- open-framework Si (Si24), Si_i⁰ defect, simulation box of 36 atoms: SCAN theoretical gap between filled and empty levels 0.000 eV
- tetragonal Ga3As2Sb [I-4m2, No. 119], In_Ga defect (next to 4 As), 1 out of 15: r²SCAN theoretical gap between filled and empty levels 0.096 eV
- monoclinic Si5CGe4 [Cm, No. 8]: GFN1-xTB (tight binding) theoretical gap between filled and empty levels 0.000 eV
- orthorhombic ordered Sn0.125Si0.375Ge0.5 [I212121, No. 24], Va_Si⁰ defect (site 1 of 3), simulation box of 32 atoms: GFN1-xTB (tight binding) theoretical gap between filled and empty levels 0.000 eV
- trigonal Mg2Zn2S3Se [P3m1, No. 156], Br_Se defect, at a (0001) biaxial strain of +1.6% (ordered structure's axes), site fraction 1/4: GGA-PBEsol theoretical gap between filled and empty levels 0.000 eV
- trigonal In2GaP3 [P3m1, No. 156], P_i⁰ defect, simulation box of 24 atoms: GGA-PBEsol theoretical gap between filled and empty levels 0.000 eV
- trigonal Mg2ZnO3 [P-3m1, No. 164], Sn_Mg defect, +1.2% equibiaxial strain in (0001) ∥ cubic {111}, replacing 1 in every 8: PBE0@PBE theoretical gap between filled and empty levels 2.488 eV
- orthorhombic HInO2 [Pmn21, No. 31], Va_H⁰ defect, simulation box of 32 atoms: HSE06+D3(BJ) theoretical gap between filled and empty levels 2.139 eV, net spin moment of the cell 1 μB, largest spin moment on one atom 0.620 μB
- tetragonal InTe [I4/mcm, No. 140], Br_Te defect, doped at 1 in 16, biaxially strained by +1% in the (001) plane: GGA-PBEsol theoretical gap between filled and empty levels 0.000 eV
- trigonal In2GaAsSb2 [P3m1, No. 156], Se_Sb defect (next to 1 Ga and 3 In), 1 out of 8: GGA-PBE theoretical gap between filled and empty levels 0.000 eV
- Au2SnS3 [Cc], neutral S-on-Au antisite (site 1 of 2), 36-atom cell: GGA-PBE theoretical gap between filled and empty levels 0.129 eV
- tetragonal In3As2Sb [I-4m2, No. 119], Ge_Sb defect, 1 out of 5: GGA-PBE theoretical gap between filled and empty levels 0.000 eV
- orthorhombic C [Fmmm, No. 69], O_i⁰ defect, simulation box of 48 atoms: rVV10 theoretical gap between filled and empty levels 0.000 eV
- rhombohedral Al2O3 [R-3, No. 148], P_O defect, 1 out of 24: mBJ theoretical gap between filled and empty levels 2.910 eV
- S [P3221], Sb substituting for S, 1 in 27: HSE06@PBE theoretical gap between filled and empty levels 1.488 eV, net spin moment of the cell 1 μB, largest spin moment on one atom 0.278 μB
- orthorhombic ordered Sn0.5Ge0.5O2 [Pnc2, No. 30], Va_Ge⁰ defect, simulation box of 24 atoms: HSE theoretical gap between filled and empty levels 1.911 eV, net spin moment of the cell 4 μB, largest spin moment on one atom 0.719 μB